Calculated properties

We ran PBEsol on Sc$_2$IrNi$_2$Pt [No. 15] and found that its compression modulus is 190 GPa. When TaMnSe5 [P21/m] is calculated with PBEsol (remark: not the ground state), the density of states within about 0.4 eV of the Fermi energy is 0.308 states/eV per atom, the spin polarization near the Fermi level is 51.89 % and the largest local magnetic moment (spin contribution) is 3.850 μ_B. When Pb$_3$CdS$_4$ [No. 38] is calculated with HSE06, the CBM effective mass is 0.18 m_0. We ran r2SCAN+rVV10 on FeNi$_7$B$_4$ [No. 35] and found that its net magnetic moment μ is 0.2 Bohr magnetons per atom. When Ca$_2$Ag$_3$Ga [No. 166] is calculated with SevenNet-l3i5 (machine-learned potential), the elastic stiffness coefficient c$_{44}$ is 16.08 GPa, the ν$_H$ is 0.343, the polycrystalline longitudinal elastic wave velocity v$_l$ is 3.744 km/s, the polycrystalline transverse sound velocity is 1.832 km/s and the Debye temperature Θ$_D$ from the average sound velocity is 219.3 K. We ran PET-OMat-S (machine-learned potential) on Au3CuIn2 [P3m1] and found that its V/N is 19 Å³/atom. When Be$_4$RuGe [No. 216] is calculated with optPBE-vdW, the ν$_H$ is 0.314, the polycrystalline longitudinal elastic wave velocity v$_l$ is 6.429 km/s, the polycrystalline transverse sound velocity is 3.350 km/s and the Debye temperature Θ$_D$ from the average sound velocity is 521.1 K. When La8Bi2Te4SeS [C2/m] is calculated with PBEsol, the enthalpy of formation is -1.6 eV atom⁻¹. We ran HSE06 on Fe$_3$Co$_2$PdNi$_6$ [No. 25] and found that its net magnetic moment μ is 1.5 Bohr magnetons per atom. We ran HSE06 on Pt4GeTe5 [R-3m] (+2.4% biaxial strain in the (11-20) plane) and found that its density of states within about 0.2 eV of the Fermi energy is 0.406 states/eV per atom. We ran r2SCAN on MgHg$_3$SeTe$_3$ [No. 156] and found that its Hill shear modulus is 12.87 GPa, its polycrystalline Young's modulus (Hill) is 34.96 GPa, its elastic stiffness coefficient c$_{11}$ is 59.31 GPa, its elastic stiffness coefficient c$_{12}$ is 35.48 GPa, its elastic stiffness coefficient c$_{13}$ is 27.47 GPa and its elastic stiffness coefficient c$_{33}$ is 69.71 GPa. We ran MACE-MPA-0 (machine-learned potential) on LiPd2Sb [Fm-3m] (on the lattice of YPd2Sb) and found that its polycrystalline longitudinal elastic wave velocity v$_l$ is 2.489 km/s, its polycrystalline transverse sound velocity is 1.143 km/s and its Debye temperature Θ$_D$ from the average sound velocity is 142.0 K. We ran BEEF-vdW on In9GaPb2 [P4/mmm] (+1% biaxial strain in the (010) plane) (remark: doubtful) and found that its strain energy E$_s$ is 1.270 meV atom⁻¹. We ran PET-OMAD-S (machine-learned potential) on Ru$_3$Pt$_2$Ag [No. 8] and found that its V/N is 14 Å³/atom. When W3Mo3Pt2 [P-4m2] (+1.2% biaxial strain in the (001) plane) is calculated with PET-OMat-S (machine-learned potential), the V/N is 16 Å³/atom. When PbGeS$_2$ [No. 123] is calculated with r2SCAN, the V/N is 24 Å³/atom. When Zr$_2$Si [No. 139] is calculated with HISS, the density of states within about 0.2 eV of the Fermi energy is 0.481 states/eV per atom. We ran LDA on H$_4$GeNBr$_3$ [No. 146] (remark: doubtful: it relaxed to a cell whose proportions differ from the given one's by over 8%) and found that its theoretical E$_g$^dir is 0.643 eV. When Cu$_2$HgPbS$_2$Se$_2$ [No. 42] is calculated with HSE06, the theoretical energy gap is 0.0 eV. We ran HSE06 on Pt$_2$In [No. 194] (P = 10 GPa) and found that its V/N is 16 Å³/atom. When SiSn [No. 156] is calculated with r2SCAN, the elastic stiffness coefficient c$_{33}$ is 137.7 GPa, the elastic stiffness coefficient c$_{44}$ is 35.03 GPa, the ν$_H$ is 0.230, the estimated Vickers hardness (empirical correlation) is 6.303 GPa, the polycrystalline longitudinal elastic wave velocity v$_l$ is 5.150 km/s and the polycrystalline transverse sound velocity is 3.050 km/s. When AuAl [P21/m] is calculated with OFR2, the V/N is 17 Å³/atom. We ran LDA on CsBi$_2$ [No. 227] (at the lattice parameters of RbBi$_2$) and found that its compression modulus is 42 GPa. When Mn$_2$Ir [No. 12] is calculated with r2SCAN, the V/N is 12 Å³/atom. We ran PET-OMat-S (machine-learned potential) on SiCP$_2$ [No. 1] and found that its V/N is 16 Å³/atom. We ran HSE06 on matlockite-type GdOCl ([001] axis strained uniaxially by +1.5%) and found that its largest local magnetic moment (spin contribution) is 6.847 μ_B. We ran r2SCAN on güggenite (MgCu$_2$O$_3$) ([001]–[010] shear strain: +2.25%) and found that its average nearest-neighbour interatomic distance is 1.934 angstrom, its minimum first-shell coordination distance d$_{min}$ of Cu is 1.900 angstrom and its first-shell Cu bond distance (max.) is 2.021 angstrom. When Pd$_4$Cu$_3$Sn$_2$ [No. 12] (+2% (100) biaxial strain, out-of-plane dimension fixed) is calculated with HISS, the density of states within about 0.2 eV of the Fermi energy is 0.212 states/eV per atom, the strain energy E$_s$ is 12.01 meV atom⁻¹ and the avg. in-plane stress (+ = tension) is 5.944 GPa. We ran SOGGA11 on Pb$_3$Sn$_2$CdTe$_6$ [No. 12] and found that its enthalpy of formation is -0.5 eV atom⁻¹. We ran r2SCAN+rVV10 on Ga$_3$AlSe$_3$S [No. 156] (P = 4.5 GPa) and found that its theoretical energy gap is 1.0 eV. When ilmenite-type CdSnO$_3$ (uniaxial [1-100] strain of +2.4%, laterally clamped) is calculated with r2SCAN+D3(BJ)-ATM, the strain energy E$_s$ is 6.279 meV atom⁻¹ and the uniaxial stress (+ tensile, − compressive) is 6.366 GPa. When C$_3$H$_5$P$_3$O$_8$ [No. 36] is calculated with GW (G₀W₀@r2SCAN), the theoretical E$_g$^dir is 8.105 eV.